First-principles data

| Formula | Symmetry | Case | Theory | Remark | Result |
|---|---|---|---|---|---|
| Fm-3m Cu(111) on R-3m KYS2(0001), fit 4 | - | - | r2SCAN+rVV10 | this method failed a lab check: work of separation | work of separation per unit area 0.342 J/m2 |
| Sm on AlSb(110) | - | - | r2SCAN with HSE06 band edges | this method failed a lab check: a barrier's change between two contacts on one III–V crystal; this method failed a lab check: a barrier's change between two nitrides or other such compounds on Si or Ge; 4f levels left out | Schottky barrier to the conduction band 1.00 eV; Schottky barrier to the valence band 0.570 eV |
| VB2(10-12)/BaS3(001) stack | - | - | r2SCAN+rVV10 with HSE06 band edges | this method failed a lab check: a barrier's change between two metals on one substrate | Schottky barrier to the conduction band 0.729 eV; Schottky barrier to the valence band 1.72 eV |
| InGaP2(001) [zincblende (100)]/GaAs(100) interface, lattice match 2 | - | - | r2SCAN+rVV10 | - | work of separation per unit area 2.38 J/m2; shortest interfacial contact distance 2.37 Å; interface dipole potential step ΔV -0.378 eV |
| Ag2BaSnSe4(001)/trigonal SiO2(01-11) interface | - | - | r2SCAN+rVV10 | - | shortest interfacial contact distance 2.24 Å |
| junction between Al0.375Ga0.625Sb and AlSb, strained to GaSb (001) | - | - | HSE06 + SOC | - | conduction-band edge of the second layer above that of the first layer 0.115 eV; valence-band edge of the first layer above that of the second layer 0.283 eV; calculated energy gap of the first layer 1.06 eV; calculated energy gap of the second layer 1.46 eV |
| TeO2(110) on a GaP(111)B substrate | - | - | r2SCAN+rVV10 with HSE06 band edges | - | valence-band edge of the film above that of the substrate -2.20 eV; conduction-band edge of the film above that of the substrate -0.285 eV |
| junction between In0.875Ga0.125P and In0.75Ga0.25As0.4375P0.5625, strained to AlP0.4375Sb0.5625 (001) | - | - | HSE06 + SOC | - | conduction-band edge of the second layer above that of the first layer -0.162 eV; valence-band edge of the first layer above that of the second layer -0.198 eV; calculated energy gap of the first layer 1.40 eV; calculated energy gap of the second layer 1.04 eV |
| BaAu2P4(001)/SrTa2O6(100) interface | - | - | r2SCAN+rVV10 | - | shortest interfacial contact distance 1.65 Å |
| VAs2 | C2/m | (20-1) surface | r2SCAN | - | surface energy 0.97 J/m2 |
| rhombohedral Ga2O3(01-12)/rhombohedral Al2O3(01-12) interface, lattice match 2 | - | - | r2SCAN+rVV10 | - | work of separation per unit area 4.04 J/m2; shortest interfacial contact distance 1.86 Å; interface dipole potential step ΔV 0.201 eV |
| CaCu6Ge2 | Cmcm | - | r2SCAN | - | E_f -0.09 eV atom⁻¹ |